Calculated properties

formula, space group, functional, result
CdZnS2, #33, r2SCAN, formation energy -0.89 eV/atom
GeSi7O16, #152, r2SCAN, highest mode slope -0.3 cm-1/GPa; highest mode Gruneisen parameter -0.01; least Gruneisen parameter of modes from 50 cm-1 -0.3; bulk modulus 41 GPa